Formula  Symmetry  Case  Method  Remark  Calculated E$_{gap}$ [eV]  experiment
SnSe$_2$  P$\bar{3}$m1, no. 164  using the SnS$_2$ cell parameters  rev-vdW-DF2  doubtful: the gap is so narrow that the bands may be crossed or inverted  0.05  unstrained SnSe2 (P-3m1): band gap = 1.02 eV
Sr2La2ZnW2O12  R-3  -  OFR2  -  3.31  -
Cr$_4$Fe$_2$AlGa  Pmmn, no. 59  -1% (010) biaxial strain  r2SCAN  -  0.00  -
Zr$_4$V$_5$  I4/mmm, no. 139  -  r2SCAN  -  0.00  -
W$_2$MoS$_2$Se$_2$Te$_2$  P3m1, no. 156  +1.5% (0001) biaxial strain  LDA  doubtful: so small a gap may close between the k-points  0.07  -
Sb$_2$Ga$_3$As$_5$  Imm2, no. 44  -  GW (G0W0@r2SCAN)  -  1.22  -
W$_3$S$_2$Se$_2$Te$_2$  P3m1, no. 156  -1% (0001) biaxial strain  HSE12s  doubtful: the gap is so narrow that the bands may be crossed or inverted  0.12  -
Mn3PtPdNi7  Pmmm  at 1.5 GPa  WC  -  0.00  -
Ge2S3Te  -  sheet, -1.6% biaxial strain in its plane  r2SCAN+rVV10  -  0.00  -
C$_{13}$H$_6$Se$_{12}$  P$\bar{1}$, no. 2  -  HSEsol  -  1.07  -
Sr$_2$YO$_3$  P$\bar{3}$m1, no. 164  P$\bar{3}$m1-ordered, unlike-pair fraction 17%  SCAN+rVV10  -  0.00  -
VCrB$_2$  Amm2, no. 38  +2.25% (001) biaxial strain  LDA  -  0.00  -
NiPd$_5$C$_2$  C2, no. 5  -  HSE06  -  0.00  -
Sc$_2$Y$_2$GaN$_5$  R$\bar{3}$m, no. 166  -  evGW0@r2SCAN  -  0.97  -
PbSnSe2  Amm2  -  HSE06@PBE  -  0.80  -
Cd$_4$Sb$_2$S  I4/mmm, no. 139  -  PBEsol+D3(BJ)  -  0.00  -